Simulation summary

When Pt₂Cu₃ [R3̄m] is calculated with PET-OMat-S (machine-learned potential), the lowest optical phonon at the zone centre (negative if imaginary) is 45.37 cm⁻¹.

We ran DFT-PBEsol on wurtzite AlP (+1% (0001) biaxial strain) and found that its lowest optical phonon at the zone centre (negative if imaginary) is 100.4 cm⁻¹ and its mean electronic relative permittivity is 8.432. In experiments on unstrained AlP (F-43m), the electronic permittivity is 7.54.

When an isolated sheet of Mo₃S₄Se₂ (both in-plane lattice constants changed by -0.5%) is calculated with Stillinger-Weber (force field), the lowest optical phonon at the zone centre (negative if imaginary) is 109.0 cm⁻¹.

When HfNiGe [F4̄3m] is calculated with DFT-PBEsol, the lowest optical phonon at the zone centre (negative if imaginary) is 200.1 cm⁻¹.

When MgSiO₃ [C2/m] (ε_[010] = +2.25%, uniaxial) is calculated with r²SCAN+D3(BJ)-ATM, the lowest optical phonon at the zone centre (negative if imaginary) is 161.6 cm⁻¹.

When ordered Sn₀.₅Ge₀.₅O [P4/nmm] is calculated with rVV10 (remark: doubtful), the lowest optical phonon at the zone centre (negative if imaginary) is -45.30 cm⁻¹.

We ran SevenNet-0 (machine-learned potential) on LaLuAl₂O₆ [P4/mmm] and found that its lowest optical phonon at the zone centre (negative if imaginary) is -112.0 cm⁻¹.

We ran DFT-PBEsol on In₄P₂AsSb [P4̄m2] (-0.75% (001) biaxial strain) and found that its lowest optical phonon at the zone centre (negative if imaginary) is 38.99 cm⁻¹.

When ordered AlP₀.₅As₀.₅ [R3m] (+1% (0001) biaxial strain) is calculated with DFT-PBEsol, the lowest optical phonon at the zone centre (negative if imaginary) is 86.12 cm⁻¹ and the mean electronic relative permittivity is 8.960.

We ran DFT-r2SCAN on CdN₂ [I4/mmm] and found that its lowest optical phonon at the zone centre (negative if imaginary) is -55.83 cm⁻¹.

When AlB5As6 [Amm2] is calculated with GFN1-xTB (tight binding), the lowest optical phonon at the zone centre (negative if imaginary) is -268.9 cm⁻¹.

We ran WC on Sn2SSe [P4/mmm] (-0.8% uniaxial strain along [100]) and found that its lowest optical phonon at the zone centre (negative if imaginary) is -54.39 cm⁻¹.